Computed values

The Ta(Au) defect in Al2 Au1 in Fm-3m was studied in r2SCAN meta-GGA (remark: not checked against measurements), where its solution energy (against bulk Ta and bulk Au) equals 4.30 eV.

Within r2SCAN+rVV10, one triplet O2 molecule in amorphous HfAl2O5 (at one cell's lowest site, centred 2.04 Å from the nearest atom of the undisturbed glass, closest contact O to O 2.21 Å) (remark: not checked against measurements; a learned potential made the glass; bonds of the glass change; the search can miss sites where the gas takes an electron or reacts; the gas is partly an ion, which semilocal DFT favours; some of the gas's spin passes to the glass) is found to have a solution energy (from the free gas, negative if bound) of 1.52 eV and a zero-point correction to the solution energy of 0.07 eV.

an extra Co atom in organosilicate glass (SiCOH) with CH2 as a quarter of its bridges (charge 0, mean over cells' lowest sites) was studied in r2SCAN+rVV10 on r2SCAN geometries (remark: not checked against measurements; the glass is a bond-switching model), where its solution energy (against bulk Co) equals 3.05 eV and its solution energy (against a free Co atom) equals -1.84 eV.

Within PBEsol on r2SCAN geometries, an interstitial Sc atom in organosilicate glass (SiCOH) with one methyl per three Si atoms (q = 0, average of the lowest-energy sites of the cells) (remark: not checked against measurements; the glass is a bond-switching model) is found to have a solution energy (against bulk Sc) of 1.06 eV and a solution energy (against a free Sc atom) of -3.47 eV.

The Ge(W) defect in Si2 W1 in I4/mmm was studied in r2SCAN meta-GGA (remark: not checked against measurements; may not be converged with the cell's size), where its solution energy (against bulk Ge and bulk W) equals 6.03 eV.

Within r2SCAN meta-GGA, the Ir(Rh) defect in Rh1 Si1 in Pnma (remark: not checked against measurements) is found to have a solution energy (against bulk Ir and bulk Rh) of 0.16 eV.

The Cd(N) defect in N1 V2 in P-31m (lowest-energy inequivalent site) was studied in RPBE on r2SCAN geometries (remark: not checked against measurements), where its solution energy (against bulk Cd and N2) equals 8.83 eV.

an extra Rh atom in amorphous SiO2 with one OH group to six Si (charge +2, Fermi level at mid-gap, mean over cells' lowest sites) was studied in PBEsol on r2SCAN geometries (remark: not checked against measurements; the glass is a bond-switching model), where its solution energy (against bulk Rh) equals 6.12 eV and its solution energy (against a free Rh atom) equals -0.55 eV.

P bound to the Ta vacancy in Si2 Ta1 in P6222 (7 Si and 2 Ta around the P atom, energy to form the vacancy counted, P2 gas as the P source, removed Ta placed in a pure Ta reservoir) was studied in r2SCAN+rVV10 on rescaled r2SCAN geometries (remark: not checked against measurements), where its solution energy (without zero-point energy) equals 3.52 eV and its solution energy (with zero-point energy from r2SCAN) equals 3.53 eV.

an extra W atom in phosphosilicate glass with one P to eight Si (charge +3, Fermi level at mid-gap, mean over cells' lowest sites) was studied in r2SCAN+rVV10 on r2SCAN geometries (remark: not checked against measurements; the glass is a bond-switching model), where its solution energy (against bulk W) equals 7.86 eV and its solution energy (against a free W atom) equals -0.49 eV.

The Be(Si) defect in Ni3 Si1 in Pm-3m was studied in RPBE on r2SCAN geometries (remark: not checked against measurements), where its solution energy (against bulk Be and bulk Si) equals 1.08 eV.

Within RPBE on r2SCAN geometries, the Hf(Ti) defect in Ru1 Ti1 in Pm-3m (rich limits from the elemental reference phases or the onset of spontaneous vacancy formation, neglecting secondary compound phases) (remark: not checked against measurements) is found to have a solution energy (Ru-rich, Hf from bulk Hf) of -1.26 eV and a solution energy (Ti-rich, Hf from bulk Hf) of 0.22 eV.